Computed values

compound, space group, system, method, result
6R-TaSe2, -, (0001) in-plane biaxial strain of -1%, HSE06+D3(BJ), mean density of states in a window of roughly ±0.2 eV centred on EF 0.480 states/eV per atom
MoPO5, C2/c, at p = 4 GPa, r²SCAN, calculated band-gap energy 0.00 eV
Nb2SSeTe2, P3m1, +0.5% biaxial strain in the (0001) plane, SCAN+rVV10, calculated band-gap energy 0.00 eV
NaCaP, F-43m, -, HSE, calculated band-gap energy 2.60 eV